Calculated properties

Calculations on RuCpEt(CO)2 adsorbed on Co(0001), with a full layer of H in fcc hollows (undissociated, 1.19 molecules/nm²) with r2SCAN+rVV10 yield a net Bader charge on the adsorbate of -0.02 e, a work function change on adsorption of -0.08 eV and a magnitude of the adsorbate's Hirshfeld spin moment of 0.00 μB.

Calculations on the gas-phase dissociative electron attachment e⁻ + Htfac → CF3C(OH)CHCO + CH3⁻ (parent molecule: trifluoroacetylacetone (enol)) with PBE0-D3(BJ)//ωB97X-D3(BJ) (remark: not checked against measurements) yield a thermochemical threshold energy at 0 K of 3.90 eV.

Calculations on V_O + 2 H near the amorphous SiO$_{2}$/amorphous InGaZnO$_{4}$ interface, model 2 (within non-crystalline SiO$_{2}$, 1.8 Å from interface no. 2) with DFT-HSE06 (remark: one site in one model; the passivant doesn't stay bonded at the defect; its depth differs with its charge; not checked against measurements) yield a binding energy (positive if bound) relative to 2 separate atoms of interstitial H 5.0 Å into the amorphous SiO2 (Fermi level at the VBM of amorphous InGaZnO4) of 0.59 eV.

With LAK on r2SCAN geometries, we obtain for interstitial H (charge 0; as H on metal; nearest metals Zn at 1.7 Å, Zn at 1.8 Å, Zn at 3.0 Å, Zn at 3.1 Å and Zn at 3.3 Å) in gallium zinc oxide (amorphous, 1 Ga per 5 Zn) (remark: not checked against measurements; a learned potential made the glass; this form is never the stable one in HSE06) a standard deviation of the whole ESR pattern from In, Ga and H hyperfine splittings of 8.5 mT, a standard deviation of the whole ESR pattern from In, Ga and H hyperfine splittings (without the nucleus that adds most) of 1.0 mT and a participation ratio of the spin (as a share of a cell of about 150 atoms) of 0.077.

With DFT-HSE06, we obtain for a substitutional Li impurity at the C site in 3C-SiC (remark: a further charge may be stable) a highest stable charge of 3 e and a lowest stable charge of 0.00 e.

Calculations on a substrate-free layer, 0.63 nm thick, parallel to the (110) plane of RuAl (Pm$\bar{3}$m) (3 atomic layers thick, top surface covered by an ordered nitrogen overlayer at 7.9 atoms nm⁻²) with DFT-r2SCAN yield a height of N above the film's highest atom of 1.01 Å, a shortest distance from adsorbed N to Al of 1.88 Å and a shortest distance from adsorbed N to Ru of 1.93 Å.

Calculations on P at an interstitial site in yttrium aluminum garnet (Y$_{3}$Al$_{5}$O$_{12}$) (best-case growth conditions for incorporation, μ_P = 0 eV with the elemental standard state as zero) with r2SCAN with HSE06 band edges (remark: a lower state may be missing; not checked against measurements) yield a formation energy with Fermi level at valence band top (charge +2) of -0.44 eV, a formation energy with Fermi level at valence band top (charge +1) of 2.90 eV, a formation energy with Fermi level at valence band top (charge 0) of 7.50 eV, a formation energy with Fermi level at valence band top (charge -1) of 11.68 eV and a formation energy with Fermi level at valence band top (charge -2) of 17.68 eV.

With r2SCAN+rVV10, we obtain for Y-doped m-Hf$_{0.5}$Zr$_{0.5}$O$_{2}$ (P21/c), 6.25 cat% Y, with 1.56% compensating O vacancies (coherent with the (001) plane of the polar phase at -1% biaxial strain, in its own most stable orientation, one SQS supercell (Hf$_{15}$Zr$_{15}$Y$_{2}$O$_{63}$)) a mean Born effective charge of Y of 3.92 e, a mean Born effective charge of Hf of 5.14 e, a mean Born effective charge of Zr of 5.23 e and a mean Born effective charge of O of -2.59 e.

With B3LYP-D4/C-PCM, we obtain for the fifth transition state in the aqueous cleavage of the Si-N bond of Si(NH2)2F-NHSiH3 (a cluster model of silicon nitride) by HF with H3PO4 (3 further explicit waters, etchant at 1 mol/L, its parts already together, associative path; at this point: Si-N breaks) a Si-N distance (bond to the leaving group) of 3.012 Å and a magnitude of the imaginary frequency of 72 cm-1.

With LAK on r2SCAN geometries, we obtain for a Zn atom (bonded to 5 O; 3.66 Å from the defect) at interstitial H (charge -1; as H on metal; nearest metals Zn at 1.6 Å, Zn at 1.7 Å, Ga at 2.3 Å, Zn at 2.8 Å and In at 3.1 Å) in a-InGaZnO (In:Ga:Zn = 1:3:6) (remark: such values missed their lab check; a learned potential made the glass; usually not the lowest form at this charge) a quadrupole coupling C_Q of ⁶⁷Zn of -7.6 MHz.

Calculations on a single interstitial Ru atom in a-Hf$_{41}$Si$_{11}$N$_{48}$ (starting positions at the largest voids, after relaxation, mean over sites) with RPBE on r2SCAN geometries (remark: the same calculation in r2SCAN missed its lab check; a learned potential made the glass; single hops understate the barrier to diffusion) yield a barrier of the easiest single hop of 1.56 eV and a solution energy at the easiest hop's saddle (against bulk Ru) of 1.59 eV.

With r2SCAN+rVV10, we obtain for a Pca2_1 Hf$_{0.5}$Zr$_{0.5}$O$_{2}$ (100) slab in vacuum (6 cation layers) (polar axis c, Hf and Zr in alternate planes, 1×2 cell, bare, doped with 2 Gd for Hf and 1 O vacancy per 51 Å² cell, dopants in the second cation layer at the face with the lower vacuum level before doping) (remark: this method missed its lab check; the doped film is only metastable; the doped film is only metastable with the dopants in the middle) a segregation energy from the film's middle (negative if favorable) of -0.078 eV per Gd.

With DFT-PBEsol, we obtain for polar orthorhombic (Pca21) Hf0.5Zr0.5O2 with Ba on 3.12% of the cation sites and compensating vacancies on 1.56% of the O sites ((001) film at +2% biaxial strain, one quasi-random Zr16Hf15BaO63 cell, single domain, axis 1 the long one and 3 along the polarization as counted from fluorite) (remark: not checked against measurements) a piezoelectric constant d33,f of a clamped film (along its normal) of -6.45 pm/V.

Calculations on a C atom (bonded to 3 H and C; one of 2 alike) of intact adsorbed HNEt2 on clean NiAl(110) slab (surface concentration Γ = 1.08 nm⁻²) with r2SCAN on r2SCAN+rVV10 geometries yield a Bader charge of C (ground state) of -0.02 e and a range of the initial-state C 1s shifts over the like atoms (highest less lowest) of 0.25 eV.

With optB88-vdW//rev-vdW-DF2, we obtain for Al(Me-amd)(CH3)2 adsorbed on Rh(111) (Me-amd: N,N'-dimethylacetamidinate) (remark: the same calculation in rev-vdW-DF2 missed its lab check on binding energies; some starts fell apart, so it may be short-lived) a harmonic free energy of adsorption at 10 Pa (200 °C) of -0.77 eV, a harmonic free energy of adsorption at 10 Pa (300 °C) of -0.42 eV and a harmonic free energy of adsorption at 10 Pa (400 °C) of -0.08 eV.

Calculations on the reaction Ru(tmm)(CO)3 → Ru(CO)3* + tmm* (Ru(tmm)(CO)3 = tricarbonyl(trimethylenemethane)ruthenium) at a full inhibitor layer of butanethiol (bound by BuSH → C4H9S* + ½ H2; 6.1 per nm²) on Cu(111) (clean surface) (1.48 nm² supercell) with optB88-vdW//r2SCAN+rVV10 (remark: not checked against measurements; a surface atom is drawn up, over an unknown barrier; from a constrained structure, not a true saddle; its electronic state is in doubt) yield a transition-state energy (relative to the separated reactants) of 4.23 eV, an activation barrier (from the adsorbed state) of 4.67 eV and a shift of the transition-state energy by the inhibitor (inhibited less uninhibited surface, each at its best site) of 4.33 eV.

With r2SCAN+rVV10, we obtain for an inhibitor layer of pentanenitrile (bound by BuCN + H* → C5H10N*) on amorphous HfO2 with 6.7 OH per nm² (1.19 nm² cell, 0.8 molecules per nm²) (remark: one patch of a glass that a learned potential made; this layer may not form) a fraction of the surface covered by the molecules' van der Waals spheres of 0.29, a diameter of the widest opening of 6.9 Å and a mean height of the molecules' top atoms above the surface of 3.4 Å.

Calculations on the reaction [CH3O3S]* + MoCl5 → Cl* + [CH3O3S]MoCl4 at a full inhibitor layer of methanesulfonic acid (bound by MeSO3H + OH* → CH3SO3* + H2O; 3.6 per nm²), less one molecule per cell, on a-Al$_{2}$O$_{3}$ with an OH site density of 7.2 sites/nm² (cell footprint 1.11 nm², gas pressure set to 10 Pa) with transition-state theory on HSE06-D3(BJ)//r2SCAN+rVV10 (remark: not checked against measurements; from a constrained structure, not a true saddle; in the adsorbed product the ligand only bridges to the surface; one patch of a glass that a learned potential made; the slab has a lower form; with estimated vibrations) yield a log10 of the net rate per site in s⁻¹, ignoring competing reactions (250 °C) of -1.9, a log10 of the net rate per site in s⁻¹, ignoring competing reactions (400 °C) of -0.3 and a log10 of the net rate per site in s⁻¹, ignoring competing reactions (550 °C) of 0.5.

With scalar-relativistic ωB97M-V, we obtain for an isolated Cu⁰–Ir⁰ atom pair (state: lowest found, energy reference: free atoms) (remark: not checked against measurements) an interaction energy (0.35 Å apart) of 7828.4 eV, an interaction energy (0.4 Å apart) of 5298.3 eV, an interaction energy (0.45 Å apart) of 3716.4 eV, an interaction energy (0.5 Å apart) of 2672.4 eV, an interaction energy (0.6 Å apart) of 1414.0 eV and an interaction energy (0.7 Å apart) of 765.6 eV.

Calculations on substitutional F on the S site in freestanding 1T-SnS$_{2}$ monolayer with r2SCAN+rVV10 (remark: depends on the cell's size; a carrier spreads over the cell; a lower bound, as the guest's own compounds aren't counted; not checked against measurements) yield a formation energy when neutral (Sn-rich, with F from F2 gas) of -2.71 eV and a formation energy when neutral (S-rich, with F from F2 gas) of -2.02 eV.

With DFT-HSE06, we obtain for Ta$_{2}$Be$_{17}$ (R$\bar{3}$m) (at the r2SCAN equilibrium geometry) a ballistic conductance per area (across the (0001) plane) of 0.505 ×10¹⁵ S/m², a ballistic conductance per area (across the (10-10) plane) of 0.468 ×10¹⁵ S/m², a ballistic conductance per area (across the (11-20) plane) of 0.465 ×10¹⁵ S/m² and a ballistic conductance per area (across the (10-11) plane) of 0.482 ×10¹⁵ S/m².

Calculations on H interstitial near the SiO$_{2}$–Si(111) interface (on the a-SiO$_{2}$ side, 2.0 Å from interface 2, bonds: 1 O at charge +1, 1 H at charge -1) with TASK (remark: one site in one model; the defect moves or rebonds away from this site; the same calculation in HSE06 missed its lab check) yield a transition level above valence band of Si (+1/0) of 0.03 eV and a transition level above valence band of Si (0/-1) of 0.87 eV.

With scalar-relativistic CCSD(T), we obtain for an isolated Co⁰–Br⁰ atom pair (head-on approach along the lowest potential curve found, at the stated c.m. energy) (remark: not checked against measurements) a distance of closest approach (at 1000 eV) of 0.570 Å.

Calculations on wurtzite Ga$_{0.75}$Sc$_{0.25}$N doped with 33.3% Al on the cation sites (no applied stress, one SQS realization with cell contents Ga$_{20}$Al$_{16}$Sc$_{12}$N$_{48}$) with DFT (LDA) (remark: not checked against measurements) yield an electromechanical coupling kt² of 11.7 %.